{"compound": "Fr₂NpCl₆", "space_group": "P-3m1", "method": "r2SCAN+rVV10", "sizes of spin moments (with spin-orbit coupling, Np) [μB]": 2.71}